First-principles data

formula	space group	functional	formation energy [eV/atom]
RbCdAs	P63/mmc	r2SCAN+rVV10	-0.51
Rb₄CePm₃S₈	R3̄m	r2SCAN+rVV10	-2.14
LaMg₆Cu₆	Immm	r2SCAN	-0.08
ZrFeCo₄	F4̄3m	r2SCAN	-0.15